NbW3 (Fm-3m), neutral W vacancy (next to 4 Nb and 4 W), 32-atom cell by HISS => density of states within about 0.4 eV of the Fermi level 0.403 states/eV per atom
Cr3Si-type RhNb3, niobium-site tantalum, 1/24 substitution by LDA => density of states within about 0.4 eV of the Fermi level 0.924 states/eV per atom
Zr6CoSi2 (P31m), Pt substituting for Co, 1 in 6 by r²SCAN+rVV10 => density of states within about 0.4 eV of the Fermi level 0.978 states/eV per atom
FeIr3 (Pm-3m), Pt substituting for Ir, 4.17% Pt by PBEsol (remark: doubtful) => density of states within about 0.4 eV of the Fermi level 1.092 states/eV per atom, spin polarisation near the Fermi level -0.82 %, net spin moment of the cell 0.381 μB, largest spin moment on one atom 2.419 μB